First-principles data

## Ba$_{2}$Sr$_{4}$Bi$_{3}$O$_{2}$ (space group I4/mmm), (100) face, 7.6 Å film
TM results
DOS within ~0.2 eV of E$_{F}$: 0.636 states/eV per atom

## Ba$_{2}$SrTaO$_{6}$ (space group C2/m)
DFT-r2SCAN results
mean atomic volume: 16 Å³/atom

## Ba$_{2}$Ti$_{3}$Se$_{8}$ (space group C2/m), (110) face, 13.2 Å film
DFT-PBEsol results
EA: 3.8 eV

## Y2Pd2In (space group P4/mbm), (100) surface, 3.8 Å film
DFT-PBEsol results
DOS within ~0.2 eV of E$_{F}$: 0.749 states/eV per atom

## RbAuC$_{2}$ (space group P4/mmm), (110) face, 6.3 Å film
PET-OMat-S (machine-learned potential) results
γ$_{surf}$: 0.1 J/m²

## NaRuPb$_{2}$O$_{6}$ (space group P2$_{1}$/c), (001) face, 12.1 Å film
DFT-PBEsol results
magnetic moment per atom: 0.1 μ_B/atom

## PtTiNb$_{2}$S$_{8}$ (space group P3m1), substitutional Hf on the Nb site (HfNb) (site 2 of 2), 1 in 8
r2SCAN+D3(BJ) results
DOS within ~0.4 eV of E$_{F}$: 0.339 states/eV per atom

## La$_{6}$P$_{5}$S (space group C2/m), neutral La monovacancy (VLa) (site 2 of 2), 36-atom cell
r2SCAN+SOC results
DOS within ~0.4 eV of E$_{F}$: 0.136 states/eV per atom